Calculated properties

GaN, Li atom occupying a Ga lattice site paired with a Mg atom occupying a Ga lattice site (Li_Ga–Mg_Ga), N↑ − N↓ equivalent to 2 μB at q = -1 and 1 μB at q = -2
functional: r2SCAN + one-dimensional multiphonon theory with HSE06 coupling
remark: the pair isn't bound at some charges; from an extrapolated curve; near or past the s-wave limit, so it only shows fast capture; such values missed their lab check badly, and real capture can be far faster
direct multiphonon hole capture cross-section at 300 K, charge state -2: 3e-14 cm²

Ge, substitutional Fe atom (Fe_Ge), at the measured lattice, charge -2, spin 2, about D2d symmetry, nucleus: Ge with 1 Fe at 2.40 Å and 3 Ge at 2.44 to 2.45 Å, 2.4 Å from the atom with the most spin, mean of 4 alike
functional: PBEsol on HSE06 geometries
remark: another electronic state than HSE06's
∫(ρ↑ − ρ↓) dV over the atom's Voronoi cell: 0.043 electrons

clean Si(001) 2×1 surface terminated by two atomic layers of Ge, neutral Bi atom on Si's site, 2.36 nm² supercell
functional: r2SCAN+rVV10
remark: this method missed its lab check; includes a rearrangement of the surface; may include the trapping of the dopant's carrier; the reference's carrier lies at the surface, so it depends on that one's depth
E_seg, 9th → 3rd layer, under a dimer row (negative if favorable): -0.59 eV

monoclinic HfO2, Ti atom occupying a Hf lattice site paired with F at an interstitial site (Ti_Hf–F_i), charge -2, spin 1/2, about C1 symmetry, nucleus: Hf with 7 O at 2.02 to 2.27 Å, 3.34 Å from the atom with the most spin
functional: DD-PBE0 on HSE06 geometries
remark: hardly checked against measurements for such a metal; the isotropic part lacks core polarization
isotropic component of the ¹⁷⁷Hf hyperfine tensor: 4.24 MHz
¹⁷⁷Hf dipolar HFC A_dip (A∥ = A_iso + 2A_dip): -0.15 MHz

WN in Pm-3m, Pt on W's site
functional: RPBE on r2SCAN geometries
remark: not checked against measurements
defect formation energy of dissolved Pt, chemical potentials fixed by bulk Pt and bulk W: 3.14 eV

amorphous indium gallium oxide with an atomic In:Ga ratio of 1:1, Ga atom (bonded to 4 O; to 5 O without the defect; 2.04 Å from the defect) at an O vacancy (charge 0; the missing O was bonded to 2 In and 2 Ga; nearest metals In at 2.0 Å, Ga at 2.0 Å, Ga at 2.4 Å, In at 2.9 Å and In at 3.4 Å)
functional: r²SCAN
remark: such values missed their lab check; a learned potential made the glass
C_Q(⁷¹Ga): 14.1 MHz
EFG asymmetry parameter η: 0.48

bare Al(111) surface, ordered monolayer of the phosphonic acid C6H7O3P (R-PO(OH)2 → RPO3* + H2, R = phenyl), 3.63 molecules per square nanometre, with 1 in the computational cell
functional: rev-vdW-DF2
mean number of surface anchoring bonds: 3 per molecule
mean bond length between adsorbate O and surface Al: 1.86 angstrom

gaseous CF3OCH3, name: methyl trifluoromethyl ether
functional: binary-encounter-Bethe (BEB) theory on G0W0 levels//ωB97X-D3(BJ)
remark: not checked against measurements
total electron-impact ionization cross section Q_ion(15 eV): 0.171 Å²
total electron-impact ionization cross section Q_ion(20 eV): 1.32 Å²
total electron-impact ionization cross section Q_ion(30 eV): 4.12 Å²
total electron-impact ionization cross section Q_ion(50 eV): 7.27 Å²
total electron-impact ionization cross section Q_ion(70 eV): 8.56 Å²
total electron-impact ionization cross section Q_ion(100 eV): 9.11 Å²

wurtzite ZnO in P63mc, Al on Zn's site next to Cu on Zn's site, charge 0
functional: r²SCAN
O Bader charge (one atom, 1.2 Å from the defect center): -1.45 e
O Bader charge (one atom, 2.4 Å from the defect center): -1.25 e
q_Bader(O) for one atom 2.5 Å from the defect center (lower of 2 distinct values at this distance): -1.43 e
Bader charge of one O atom 2.5 Å from the defect center (higher value of the 2 types at that distance): -1.25 e
O Bader charge (one atom, 2.6 Å from the defect center): -1.44 e
Zn Bader charge (one atom, 2.6 Å from the defect center): 1.28 e

AlGaSb2 in P-4m2, No. 115, Sr atom occupying a Ga lattice site (Sr_Ga), atomically ordered alloy
functional: r2SCAN+rVV10 with HSE06 band edges
remark: spin-orbit coupling matters here, and is left out; this method missed its lab check
(0/-) level relative to the valence band maximum: 0.09 eV
(0/-) level's depth below the conduction band minimum: 1.00 eV

H abstraction from adsorbed AlH2Cp, giving adsorbed AlHCp and adsorbed H, on Al/Ru-terminated RuAl(110)
functional: harmonic transition-state theory on r2SCAN+rVV10//rev-vdW-DF2
remark: the same calculation in rev-vdW-DF2 missed its lab check on barriers; the slab's lower magnetic state isn't used
log10 of the reactive sticking coefficient at 300 °C: 0.0

amorphous SiO2 surface model (OH coverage = 4.1 nm⁻²), band of the Si-O stretch of O bonded to Hf and Si (the lower in wavenumber of 2 such; 3 modes per cell) at the reacting site after the step O-H* + (O)2Hf(NEtMe)2* → (O)3Hf(NEtMe)* + HNEtMe (earlier: Hf(NEtMe)4 binds at O-H and loses NEtMe as HNEtMe, then the grafted group loses NEtMe as HNEtMe to another O-H), 1.5 nm² surface cell
functional: rev-vdW-DF2
remark: one small patch, and a learned potential made the glass; the product may have lower forms
average bond length for the stretching mode: 1.620 angstrom

amorphous Ga2O3, Ga atom (bonded to 4 O; 3.96 Å from the defect) at an O vacancy (charge +2; the missing O was bonded to 3 Ga; nearest metals Ga at 1.9 Å, Ga at 2.2 Å, Ga at 2.9 Å, Ga at 3.0 Å and Ga at 3.2 Å)
functional: HSE06 on r2SCAN geometries
remark: such values missed their lab check; a learned potential made the glass; includes a lasting rearrangement of the glass
C_Q(⁷¹Ga): 17.8 MHz

aqueous reaction with reactants H2O2 and SiH2(OH)(GeH3) and products H2O and SiH(OH)2(GeH3), 1 mol dm⁻³ in pure water, undissociated forms, no explicit solvent
functional: ωB97M-V/C-PCM//B3LYP-D4
remark: checked against only a few measurements
Gibbs free energy of reaction at 25 °C: -434.9 kJ/mol

hafnon (HfSiO4), Si-on-Hf antisite paired with H at an interstitial site (Si_Hf–H_i), net charge +1 e
functional: r²SCAN
remark: such values missed their lab check
initial-state O 1s core-level shift ΔE_B with respect to the perfect crystal for the atom at 2.6 Å from the defect centre: -0.66 eV
initial-state O 1s core-level shift ΔE_B with respect to the perfect crystal for the atom at 2.9 Å from the defect centre: 1.44 eV
initial-state O 1s core-level shift ΔE_B with respect to the perfect crystal for the atom at 3.4 Å from the defect centre: 0.27 eV
initial-state O 1s core-level shift ΔE_B with respect to the perfect crystal for the atom at 3.9 Å from the defect centre: 0.30 eV

electron ionization of gaseous TaCl5(OH2) with neutral loss of TaCl5 to leave H2O⁺ and 2 free electrons
functional: CCSD(T)//ωB97X-D3(BJ)
remark: not checked against measurements
thermodynamic threshold (T = 0 K): 13.28 eV

Ga_i near the amorphous SiO2/amorphous InGaZnO4 interface, model 2, 0.5 Å into the amorphous InGaZnO4 from interface 2, bonded to 5 O at charge +3, bonded to 1 In + 3 O at charge +1
functional: HSE
remark: one site in one model; one charge is only metastable; includes a wider rearrangement of the stack; the defect moves or rebonds away from this site; not converged with the cell's size; its depth differs with its charge; this method missed its lab check; includes rebonding
ε_vert(+2→+3) − E_VBM(a-InGaZnO4): 0.22 eV
E_rel (q: +2 → +3, after the vertical transition): 3.60 eV
mass-weighted displacement ΔQ between charge states +3 and +2: 54.1 amu^½ Å

amorphous indium zinc oxide with an atomic In:Zn ratio of 1:3, O atom (bonded to 1 In and 3 Zn; 3.38 Å from the defect) at an O vacancy holding one H (charge -1; as H on metal; the missing O was bonded to 1 In and 3 Zn; nearest metals In at 1.5 Å, Zn at 1.8 Å, Zn at 1.9 Å, Zn at 2.2 Å and In at 3.3 Å)
functional: r²SCAN
remark: not checked against measurements; a learned potential made the glass; it may ionize in a larger cell; metals trap two of the electrons, and in HSE06 such forms are almost never as stable as charge +1; without the cell's charged background, about 0.2 eV higher per unit of positive charge; with the core hole its sign may differ
initial-state chemical shift of the O 1s binding energy from its mean in the defect-free film: -0.23 eV
initial-state contribution to the O 1s binding energy shift, referenced to the same atom with no defect present: 0.18 eV

clean Mo(110) surface, band of the in-plane vibration of H bonded to three Mo (mixed with the up-and-down vibration of H bonded to three Mo; the higher in wavenumber of 2 such; one mode per cell) at the reacting site after the step Et* → CH2=CH2* + H* (earlier: Et is adsorbed alone), 1.1 nm² surface cell
functional: r2SCAN+rVV10
remark: not checked against measurements; the product may have lower forms
infrared intensity I_⊥ (per cell, field perpendicular to the surface plane): 0.2 km/mol

a Si dangling bond (backed by two Si and one Ge) near the interface of HfO2/SiO2 on Si0.5Ge0.5(001) strained to Si, 0.6 Å into the Si0.5Ge0.5 from interface 4, the lower (001) face of Si0.5Ge0.5 against SiO2, total charge +1, reaction: Si-H + H in a bond of the channel → bare Si + H2
functional: r²SCAN
remark: one path at one site in one model; a lower spin state wasn't relaxed; the same calculation in HSE06 missed its lab check
E_a (forward): 0.72 eV
backward barrier: 0.52 eV
reaction energy: 0.21 eV

Pt(111) slab with a p(2×2) array of O adatoms in threefold fcc positions (¼ monolayer), C atom (in C9H9O3Ru; bonded to 2 H, C and Ru; C-C 1.43 Å, C-Ru 2.18 Å) of the adsorbed product of the step Ru(dmbd)(CO)3 → C9H9O3Ru* + H* (Ru(dmbd)(CO)3 dissociates at a C-H bond of one of the diene's methyls; dmbd = 2,3-dimethylbutadiene), adsorbate coverage of 0.94 per nm²
functional: r2SCAN on r2SCAN+rVV10 geometries
remark: the program warned about the relaxation's electronic state; the product may have lower forms
initial-state Bader charge of C (no core hole): -0.15 e
QTAIM charge of C in the presence of the core hole, including the hole's charge: -1.15 e
gain in QTAIM electron population of the adsorbate due to the core hole (exaggerates the charge transfer): 0.83

HBr adsorbed on the clean m-WO3(001) surface, non-dissociative adsorption, θ = 0.92 nm⁻²
functional: r2SCAN+rVV10
remark: at best metastable, as a reacted form is lower in r2SCAN+rVV10
d_min(Br_ads-W_surf): 2.99 angstrom
Br-H(ads)···O hydrogen bond length (shortest, H···O): 1.59 angstrom
maximum adsorption-induced Br–H bond length change: 0.066 angstrom

dissociation of adsorbed AlH(CH3)2 into adsorbed AlH(CH3) and CH3 on mixed Al/Ir-terminated IrAl(110) precovered with 3.9 aluminum atoms per nm², supercell area of 1.02 nm²
functional: rev-vdW-DF2
remark: this method puts whole depositions too far uphill; it may split as it lands; an adsorbed state may be short-lived
energy of reaction with all species adsorbed separately: -1.20 eV

Sb-doped GaN (P63mc, 6.25% of N sites substituted, 2.7×10²¹ cm⁻³), neutral dopants arranged periodically, fixed undoped r2SCAN cell, without spin-orbit interaction
functional: r²SCAN
remark: not checked against measurements
host-band free-carrier count per dopant: 0.00